gaseous PdOBr, name: bromooxopalladium | B2GP-PLYP-D3(BJ)//ωB97X-D3(BJ) (remark: the doublet is spin-contaminated, so the true gap may differ much) | relative electronic energy of the doublet state (quartet = 0): 0.37 eV
gaseous ReO(NH2)⁺, quartet, cation of: amidooxorhenium | B2GP-PLYP-D3(BJ)//ωB97X-D3(BJ) | relative electronic energy of the doublet state (quartet = 0): 0.35 eV